crystal; case; functional; remark; work function with the adsorbate [eV]
bare Ru(0001); intact adsorbed W(CO)6, coverage 0.99 per nm²; r2SCAN on r2SCAN+rVV10 geometries; at best metastable, as a reacted form is lower; 5.31
adsorbate-free Mo(110); intact adsorbed AlMe2(OiPr), coverage 0.89 per nm²; r2SCAN on r2SCAN+rVV10 geometries; at best metastable, as a reacted form is lower; 3.90
Ir(111) with a quarter monolayer of O adsorbed at fcc hollows in a (2×2) pattern; intact adsorbed OH, coverage 0.98 per nm²; r2SCAN on r2SCAN+rVV10 geometries; -; 5.78
pristine NiAl(110); intact adsorbed SiH3, coverage 1.08 per nm²; r2SCAN on r2SCAN+rVV10 geometries; -; 4.71
pristine RuAl(110); intact adsorbed RuO4, coverage 1.00 per nm²; r2SCAN on r2SCAN+rVV10 geometries; "partly dissociated, with a bond stretched by over 18%; at best metastable, as a reacted form is lower"; 4.97
adsorbate-free Cu(111); reacted SiH2I2 (split into H2ISi (on Cu) and I (on Cu)), coverage 1.14 per nm²; r2SCAN on r2SCAN+rVV10 geometries; other products may be lower; 4.50
clean NiSi(010) surface (indexed in Pnma with b as the shortest axis); intact adsorbed SOCl2, coverage 0.89 per nm²; r2SCAN on r2SCAN+rVV10 geometries; "the thin slab distorts; the surface is metastable, as it has a lower form; at best metastable, as a reacted form is lower"; 4.94